Within r2SCAN+SOC, the neutral point defect Ca_La in Ca2La2Ru [P4/mmm, no. 123] (30-site supercell) is found to have a density of states within about 0.4 eV of the Fermi energy of 0.882 states/eV per atom.

Within r2SCAN+rVV10, a nanosheet of InSnCrF6 [P3, no. 143] (thickness 1 layer) (remark: doubtful) is found to have an E_vac − E_CBM of 4.91 eV.

Within HISS, a nanosheet of CaMnCl4 is found to have an IP of 8.69 eV.

Within r2SCAN, a neutral Sb-on-Ga antisite (site 2 of 4) in InGa4AlSb6 [Pm] (24-atom cell) is found to have a mean outward relaxation of the nearest neighbours around the defect of 0.250 angstrom and a maximum displacement of a host atom from its unrelaxed position of 0.822 angstrom.

The point defect P_N in Sr3MnN3 [P6_3/m, no. 176] (1 out of 12) was studied in r2SCAN, where its lattice parameter c equals 5.320 angstrom, its ⟨dNN⟩ at the dopant site equals 2.157 angstrom and its ΔV_atom/V_atom equals 5.715 %.

The (010) facet of LaPTe [Pnma, no. 62] (film thickness 10.1 Å) was studied in optPBE-vdW, where its work function equals 4.17 eV.

The (101) facet of Hf5RhSb2 [I4/mcm, no. 140] (film thickness 12.2 Å) was studied in HSE06, where its work function equals 3.73 eV.

The (100) facet of U2Fe2Sn [P4/mbm, no. 127] (film thickness 10.8 Å) was studied in PBEsol, where its mean nearest-neighbour distance equals 2.526 angstrom, its height difference between the highest and lowest nuclei in the film equals 8.981 angstrom and its separation of the closest pair of atoms equals 2.470 angstrom.